Calculated properties

| Crystal | Space group | System | Functional | γ_surf [J m⁻²] |
|---|---|---|---|---|
| (1110) ordered Mg0.4Cd0.6Se surface | I-4m2, No. 119 | outermost layer Mg2Cd3Se5, subsurface Mg2Cd3Se5 | r²SCAN+rVV10 | 0.54 |